We ran r2SCAN+rVV10 on the band of the N-H stretch of weakly hydrogen-bonded NH bonded to two Si (the lower in wavenumber of 2 such; one mode per cell) at the reacting site before the step N-HfCl3* + NH3 → N-HfCl2(NH2)* + HCl (earlier: HfCl4 binds at N-H and loses Cl as HCl) on β-Si3N4(0001) surface terminated with 6.0 NH2 and 6.0 NH per nm² (1.5 nm² cell) (remark: such values missed their lab check in r2SCAN+rVV10; rough for a hydrogen-bonded group) and found that its Morse-corrected vibrational frequency is 3192 cm-1.
When the band of the O-H stretch of weakly hydrogen-bonded OH bonded to Si (the higher in wavenumber of 2 such; 2 modes per cell) at the reacting site before the step Zr-O-H* + HfCl4 → Zr-O-HfCl3* + HCl (earlier: ZrCl4 binds at O-H and loses Cl as HCl, then H2O replaces the grafted group's Cl with OH, releasing HCl (three times)) on α-cristobalite SiO2(101) with 4.9 single silanols per nm² (1.6 nm² cell) is calculated with r2SCAN+rVV10 (remark: such values missed their lab check in r2SCAN+rVV10; rough for a hydrogen-bonded group), the Morse-corrected vibrational frequency is 3570 cm-1.